DFT results

Crystal & Case & Functional & Remark & log10[k(400 °C)/s⁻¹] & log10[k(600 °C)/s⁻¹] & log10[k(800 °C)/s⁻¹] & log10[k(1000 °C)/s⁻¹] \\
\hline
otherwise H-terminated Si(001)-(2×1) & reaction SiH2* → Si* + H2(g) (elimination from an adsorbed fragment; the group's H leaves with one of its own H atoms) bridging neighbouring atoms of two dimers in one row (Si and Si), 2.36 nm² surface cell & transition-state theory on r²SCAN+rVV10 & not checked against measurements & -0.5 & 2.7 & 4.8 & 6.2 \\